Calculated properties

Within one-shot HSE06 on r2SCAN+rVV10 orbitals and geometries, a slab model of the orthorhombic Pca21 ZrO2 (101) surface (free-standing, 8 cation layers) (polar axis c, with 1 × (O replaced by N on the positive face and H⁺ added on the negative face) per 37 Å² cell) (remark: not checked against measurements; the bare film is only metastable) is found to have a ΔE per added surface charge pair vs. the bare slab (NH3 consumed, H2O released, ΔE < 0 is favorable) of -0.015 eV.
Within one-shot HSE06 on r2SCAN+rVV10 orbitals and geometries, a slab model of the orthorhombic Pca21 Hf0.5Zr0.5O2 (100) surface (free-standing, 6 cation layers) (polar axis c, Hf and Zr in alternate planes, with 1 × (3 O replaced by 2 N) on each face per 26 Å² cell) (remark: not checked against measurements; the bare film is only metastable) is found to have a reaction energy ΔE of the bare slab with NH3, giving off H2O, per 3 O removed and 2 N incorporated (ΔE < 0 favourable) of 4.880 eV and a Δ(E_vac − E_VBM) relative to the bare film (bulk VBM, mean of the two faces) of 0.21 eV.
Within PBEsol on r2SCAN+rVV10 geometries, free-standing wz-ZnO(0001) (bulk space group P6_3mc, thickness of 6 cation layers) (2×2 cell, with 1 × (O²⁻ added on the positive face and O²⁻ taken off on the negative face) per 36 Å² cell) (remark: not checked against measurements; unsure, as the film's gap is nearly or fully closed in r2SCAN+rVV10; the bare film is only metastable) is found to have an energy change relative to the bare film per pair of surface charges added (negative = favorable) of -0.929 eV.
Within r2SCAN on r2SCAN+rVV10 geometries, a free-standing (100) film of 6 cation layers cut from antipolar orthorhombic (Pbca) HfO2 (indexed on a 10.0 × 5.2 × 5.0 Å cell, with 2 HF taken up on each face per 26 Å² cell) (remark: not checked against measurements; the bare film is only metastable) is found to have an average adsorption energy E_ads per HF molecule, referenced to the clean slab (negative if favourable) of -2.492 eV.
a (001)-cut slab of θ-Al2O3 (C2/m) with 6 cationic layers and vacuum on both sides (indexed on a 11.8 × 2.9 × 5.6 Å cell, 2×1 cell, with 1 × (3 O replaced by 2 N) on each face per 34 Å² cell) was studied in one-shot HSE06 on r2SCAN+rVV10 orbitals and geometries (remark: not checked against measurements), where its reaction energy ΔE of the bare slab with NH3, giving off H2O, per 3 O removed and 2 N incorporated (ΔE < 0 favourable) equals 5.105 eV and its Δ(E_vac − E_VBM) relative to the bare film (bulk VBM, mean of the two faces) equals -2.28 eV.